Task: estimate the DFT-r2SCAN result for In11Sb3O24 in P1.
Answer: formation enthalpy -1.77 eV/atom

Q: What does DFT-r2SCAN give for Cs2K4Cu2O5 in C2/m?
A: The formation enthalpy is -1.18 eV/atom.

Q: What does DFT-r2SCAN give for FeIr in I41/amd?
A: The optical reflectivity R at 450 nm is 67 %, the optical reflectivity R at 550 nm is 69 %, the optical reflectivity R at 633 nm is 67 % and the optical reflectivity R at 650 nm is 68 %.

Task: estimate the DFT-r2SCAN result for La3CoRu in P21/m.
Answer: Fermi-level density of states 0.65 per eV per atom

Task: estimate the DFT-r2SCAN result for AgPdF4 in C2/c.
Answer: conduction-band density-of-states effective mass 6.1 mₑ, electron effective density of states (Nc) at 300 K 3.8e+20 cm⁻³, gap to the next-higher conduction band in the same spin channel 0.05 eV, hole effective mass m_p* 8.5 mₑ, density-of-states mass m_d* for holes 7.8 mₑ and hole effective density of states (Nv) at 300 K 5.5e+20 cm⁻³

Q: What does DFT-r2SCAN give for LaW2Ge2C in P4/mmm?
A: The Re ε_r at 633 nm wavelength is 9.8 and the imaginary dielectric function ε_2(633 nm) is 23.

Q: What does DFT-r2SCAN give for La3Ru2Sn2 in Immm?
A: The density of states at the Fermi level with spin-orbit coupling is 0.69 per eV per atom.

Q: What does DFT-r2SCAN give for Bi2(SO4)3 in C2/c?
A: The calculated E_g is 4.69 eV.

Q: What does DFT-r2SCAN give for DyZnGa in P63/mmc?
A: The plasma energy is 3.85 eV, the RMS Fermi velocity is 5.49 ×10⁵ m/s, the ρ_0λ product is 21.1 ×10⁻¹⁶ Ω m², the minimum plasma energy ħω_p is 2.41 eV, the largest intraband plasma frequency is 4.39 eV and the product of resistivity and electron mean free path along the most favourable axis is 17.4 ×10⁻¹⁶ Ω m².

Q: What does DFT-r2SCAN give for Ac3InGa5O14 in P321?
A: The oxygen 2p occupation number per atom is 4.9 and the DOS-weighted average of E − E_F over occupied O 2p states is -1.72 eV.

Q: What does r2SCAN+rVV10 give for Ba13Sn8Si6As22 in I-42m?
A: The conduction-band effective mass parallel to the ab plane is 1.0 mₑ and the c-axis electron effective mass is 0.65 mₑ.

Task: estimate the DFT-r2SCAN result for yavapaiite-type BaGe(PO4)2 in C2/m.
Answer: conduction-band density-of-states effective mass 0.65 mₑ, electron effective density of states (Nc) at 300 K 1.3e+19 cm⁻³, energy offset of the second conduction band from the first 1.47 eV, hole effective mass m_p* 2.4 mₑ, density-of-states mass m_d* for holes 5.1 mₑ and hole effective density of states (Nv) at 300 K 2.9e+20 cm⁻³

Task: estimate the DFT-r2SCAN result for Rb3AgCu2F9 in P-3m1.
Answer: calculated lowest direct bandgap 0.12 eV

Q: What does DFT-r2SCAN give for Sc5AsS5 in C2/m?
A: The elastic constant C44 is 45.2 GPa, the elastic constant C55 is 69.7 GPa, the elastic constant C66 is 46.4 GPa, the elastic constant C15 is -14.1 GPa, the elastic constant C25 is 1.6 GPa and the elastic constant C35 is 19.0 GPa.

Task: estimate the DFT-r2SCAN result for Sc3Zn2 in P4/mmm.
Answer: resistivity–mean free path product along the worst axis 31.9 ×10⁻¹⁶ Ω m² and charge-current spin polarization P_j 3 %

Q: What does DFT-HSE06 give for MgZrO3 in R-3?
A: The calculated lowest direct bandgap is 6.25 eV and the calculated band gap with SOC is 6.23 eV.

Q: What does DFT-r2SCAN give for Ta4GeC2Sb in P-6m2?
A: The Fermi-level density of states is 0.42 per eV per atom.

Q: What does r2SCAN+rVV10 give for Ni3MnSe8 in R-3m?
A: The Ni–Se nearest-neighbor distance is 2.37 Å and the Mn–Se nearest-neighbor distance is 2.44 Å.

Task: estimate the DFT-r2SCAN result for SrPdAgIn in R3m.
Answer: Im ε_inter at ħω = 3 eV 5.2 and Im ε_inter at ħω = 5 eV 3.8

Q: What does r2SCAN+U shifted to the HSE06 gap give for TbCrTeO6 in P-31c?
A: The refractive index at 589 nm (E ⊥ c) is 2.00 and the index of refraction along c at a wavelength of 589 nm is 1.91.

Q: What does DFT-r2SCAN give for Nb2Pd8In in C2/m?
A: The λ at the reflectance dip is 480 nm and the reflectivity at the dip is 55 %.

Task: estimate the DFT-r2SCAN result for LaYCu2 in Amm2.
Answer: free-carrier plasma energy without interband screening 3.29 eV, unscreened plasma energy (minimum over polarisation directions) 2.90 eV, lowest plasmon energy ħω_pl 11.94 eV, −ε′/ε″ (633 nm) 0.63, α_s (opaque sample) 38 % and VLT (10 nm film) 38 %

Task: estimate the DFT-r2SCAN result for Ca3YZr2As6 in C2/m.
Answer: elastic shear modulus 42.1 GPa, modulus of elasticity in tension 106 GPa, Poisson ratio (ν) 0.25, theoretical density 4.86 g cm⁻³, bulk modulus B 71.3 GPa and universal elastic anisotropy index 0.90

Q: What does DFT-HSE06 give for CaSiAs2 in I-42d?
A: The calculated E_g is 1.55 eV.

Q: What does DFT-HSE06 give for Na2B2S7 in C2/c?
A: The calculated E_g is 3.52 eV.

Q: What does DFT-r2SCAN give for gamma′-Cu3Al?
A: The cell volume per atom is 12.0 Å3/atom.

Q: What does r2SCAN+rVV10 give for K2DyHoSe4 in P2/m?
A: The potassium 3p occupation number per atom is 6.0, the band center ε_3p − E_VBM of occupied K states is -13.19 eV, the dysprosium 5d occupation number per atom is 1.8, the holmium 5d occupation number per atom is 1.8, the selenium 4p occupation number per atom is 4.9 and the band center ε_4p − E_VBM of occupied Se states is -1.62 eV.

Task: estimate the DFT-r2SCAN result for NbFeRh6 in P4/mmm.
Answer: relative change in magnetic moment per unit volumetric strain, (dM/M)/(dV/V) 0.61 and bulk modulus B 258 GPa

Task: estimate the DFT-r2SCAN result for Pd2Cu3 in C2/m.
Answer: plasma energy 5.74 eV, RMS Fermi velocity 7.39 ×10⁵ m/s, ρ_0λ product 11.7 ×10⁻¹⁶ Ω m², minimum plasma energy ħω_p 5.30 eV, largest intraband plasma frequency 6.33 eV and product of resistivity and electron mean free path along the most favourable axis 10.3 ×10⁻¹⁶ Ω m²

Task: estimate the DFT-r2SCAN result for CoPd in R-3m.
Answer: Co-3d N(E_F) per eV per Co atom 1.32 and Pd-4d N(E_F) per eV per Pd atom 0.59

Task: estimate the r2SCAN+rVV10 shifted to the HSE06 gap result for C15H9BrClN2O3Re in P-1.
Answer: long-wavelength refractive index 1.99, electronic contribution to the dielectric constant 3.95, 589 nm refractive index 2.13, long-wavelength refractive-index anisotropy 0.410, Δn(589 nm) 0.579 and direct-transition absorption onset at α = 1 × 10⁴ cm⁻¹ 2.67 eV

Q: What does DFT-r2SCAN give for Y3MgIr3Zn2 in Amm2?
A: The free-carrier plasma energy without interband screening is 3.51 eV, the unscreened plasma energy (minimum over polarisation directions) is 3.29 eV, the lowest plasmon energy ħω_pl is 13.96 eV, the −ε′/ε″ (633 nm) is 0.16, the α_s (opaque sample) is 40 % and the VLT (10 nm film) is 21 %.